DFT results

Within r2SCAN, NaFe2O4 in No. 10 is found to have a maximum local magnetic moment of 3.86 μ_B, a magnetization of 0.00 T and an energetic preference for ferromagnetism over the lowest-lying alternative ordering of -56 meV per magnetic atom. Rb2CuMnCl6 in No. 139 was studied in r2SCAN+rVV10, where its maximum local magnetic moment equals 4.11 μ_B, its magnetization equals 0.20 T, its magnitude of the spin polarization at the Fermi level equals 100 % and its energetic preference for ferromagnetism over the lowest-lying alternative ordering equals 17.5 meV per magnetic atom. HeCoF3 in No. 141 was studied in r2SCAN+U, where its maximum local magnetic moment equals 3.15 μ_B, its magnetization equals 0.00 T and its energetic preference for ferromagnetism over the lowest-lying alternative ordering equals -103 meV per magnetic atom. LiMnCrCl6 in No. 146 was studied in r2SCAN, where its maximum local magnetic moment equals 4.39 μ_B, its magnetization equals 0.12 T and its energetic preference for ferromagnetism over the lowest-lying alternative ordering equals -13.8 meV per magnetic atom.